First-principles data

formula; symmetry; system; theory; remark; ΔE_f [eV]
Ti5MoCo4; P4/mmm; neutral Ti vacancy (site 2 of 3), 40-atom cell, from the pure elements; PET-MAD-S 1.6 (machine-learned potential); -; 2.59
Bi2WO6; P4_2/mnm; neutral Bi monovacancy (V(Bi)), relative to the pure elements, supercell of 36 atoms; r2SCAN; doubtful; 4.54
La5In3; C2/c; neutral La-on-In antisite defect (La(In)) (next to 2 In and 8 La), La-rich case, periodic cell with 32 atoms; r2SCAN+SOC; doubtful: it includes the strain energy of another functional's geometry; -0.10
Pt2PdGe; Fmmm; neutral Pd vacancy, 32-atom cell, from the pure elements; PET-MAD-S 1.6 (machine-learned potential); -; 0.88
Mg7In; C2/m; neutral In-on-Mg antisite defect (In(Mg)) (next to 2 In and 10 Mg), Mg-rich case, periodic cell with 32 atoms; PBEsol; -; 0.12
Ru4Zn2GaGe; P4/mmm; neutral Ge-on-Ru antisite defect (Ge(Ru)), relative to the pure elements, supercell of 32 atoms; PBEsol; -; 0.54
Y6As2PS3; P-1; neutral As vacancy, 36-atom cell, from the pure elements; SevenNet-l3i5 (machine-learned potential); -; 3.73
Y5Rh2Pd; Fmmm; neutral Rh-on-Y antisite defect (Rh(Y)) (9-fold site), relative to the pure elements, supercell of 32 atoms; SevenNet-l3i5 (machine-learned potential); -; 0.18
ZrTiMo2Si4; Pmm2; neutral Si monovacancy (V(Si)) (next to 3 Mo, 6 Si, 2 Ti and 1 Zr), relative to the pure elements, supercell of 32 atoms; optPBE-vdW; doubtful: it includes the strain energy of another functional's geometry; 2.28
Zr2Pd2Cu2GaAl; P-4m2; neutral Ga-on-Al antisite, 32-atom cell, from the pure elements; r2SCAN+D3(BJ); -; 0.23
PbSnSTe; P-1; neutral S-on-Sn antisite defect (S(Sn)), relative to the pure elements, supercell of 32 atoms; PBEsol; -; 1.68
VNi2Si3; R3m; neutral Si-on-Ni antisite defect (Si(Ni)) (next to 5 Si and 3 V), relative to the pure elements, supercell of 24 atoms; r2SCAN; -; 2.01